Simulation summary

Q: What does r²SCAN+SOC give for a (100)-oriented surface of Ti5Pd (space group Cmmm, orthorhombic) (6.6 Å film) (remark: doubtful: it includes the strain energy of another functional's geometry)?
A: The γ_surf is 1.95 J/m^2.

Q: What does DFT (PBEsol) give for the (100) surface of Sc3SiN (space group P4/mbm) (6.0 Å film)?
A: The γ_surf is 1.55 J/m^2.

Q: What does DFT (PBEsol) give for a (110)-oriented surface of Ti2NbIn (space group Fm-3m, cubic) (6.9 Å film)?
A: The γ_surf is 2.00 J/m^2.

Task: estimate the hybrid DFT (HSE06) result for a (110)-oriented surface of Ti4TaRu5 (space group P4/mmm, tetragonal) (8.7 Å film) (remark: doubtful: it includes the strain energy of another functional's geometry).
Answer: γ_surf 2.83 J/m^2

Task: estimate the TM result for the (10-11) surface of Rh2NiAl4 (space group R-3m) (14.1 Å film) (remark: doubtful: it includes the strain energy of another functional's geometry).
Answer: γ_surf 2.34 J/m^2

Q: What does DFT (PBEsol) give for a (100)-oriented surface of RbO8 (space group C2/m, monoclinic) (14.0 Å film)?
A: The γ_surf is 0.02 J/m^2.

Task: estimate the DFT (LDA) result for a (100)-oriented surface of TaGa2Al (space group I4/mmm, tetragonal) (15.2 Å film) (remark: doubtful: it includes the strain energy of another functional's geometry).
Answer: γ_surf 1.86 J/m^2

Task: estimate the r²SCAN+SOC result for a (101)-oriented surface of Rh2Pt (space group I4/mmm, tetragonal) (10.5 Å film).
Answer: γ_surf 2.32 J/m^2

Task: estimate the DFT (r2SCAN) result for the (001) surface of GaAl2PAs2 (space group Immm) (11.3 Å film).
Answer: γ_surf 0.67 J/m^2

Task: estimate the DFT (r2SCAN) result for a (10-10)-oriented surface of Cu5Al (space group P-62m, hexagonal) (7.6 Å film).
Answer: γ_surf 1.81 J/m^2

Task: estimate the HISS result for the (001) surface of MnTiF6 (space group Fm-3m) (11.9 Å film) (remark: doubtful: it includes the strain energy of another functional's geometry).
Answer: γ_surf 0.30 J/m^2

Q: What does DFT (r2SCAN) give for a (110)-oriented surface of AgSn4Se5 (space group I4/m, tetragonal) (6.5 Å film)?
A: The γ_surf is 0.26 J/m^2.

Task: estimate the DFT (r2SCAN) result for a (110)-oriented surface of Ca5Ga (space group P4/mmm, tetragonal) (10.6 Å film).
Answer: γ_surf 0.54 J/m^2

Q: What does hybrid DFT (HSE06) give for a (100)-oriented surface of ZnGeO3 (space group Pnma, orthorhombic) (10.1 Å film)?
A: The γ_surf is 1.01 J/m^2.

Q: What does HSEsol give for a (10-10)-oriented surface of Sr2NiCu (space group P6_3/mmc, hexagonal) (3.6 Å film) (remark: doubtful: it includes the strain energy of another functional's geometry)?
A: The γ_surf is 0.81 J/m^2.

Q: What does hybrid DFT (HSE06) give for a (101)-oriented surface of Mg2TiAu3 (space group P4/mmm, tetragonal) (12.0 Å film) (remark: doubtful: it includes the strain energy of another functional's geometry)?
A: The γ_surf is 1.27 J/m^2.